rSCAN run on B2 NiMn [Pm-3m] finished: density of states within about 0.2 eV of the Fermi level = 0.538 states/eV per atom, mean Fermi velocity = 4.695 10⁵ m/s, spin polarisation near the Fermi level = -42.61 %, largest spin moment on one atom = 3.829 μB
PBEsol run on LuCoTeSe [P3m1] finished: density of states within about 0.2 eV of the Fermi level = 0.810 states/eV per atom, mean Fermi velocity = 3.115 10⁵ m/s